* Zr6ON [R32], (0001) surface, ending in O over 3 Zr and O: r²SCAN electron work function 3.9 eV
* orthorhombic DyAgSe<sub>2</sub> [No. 19], (010) facet, Se termination above Se and DyAg: r²SCAN outward relaxation of surface Se atoms relative to the slab center 0.05 Å
* trigonal SrMg<sub>2</sub>S<sub>3</sub> [No. 164], strontium antisite on the magnesium site, under the most favorable growth conditions for the defect: r²SCAN with HSE06 band edges ΔE<sub>f</sub>(q = +1) with the Fermi energy at the VBM 0.28 eV, ΔE<sub>f</sub>(q = 0) with the Fermi energy at the VBM 0.45 eV
* calcite-type ScBO3 [R-3c], Sc vacancy: r²SCAN with HSE06 band edges full width at half maximum of the emission band at 300 K for electron capture at charge -2 0.86 eV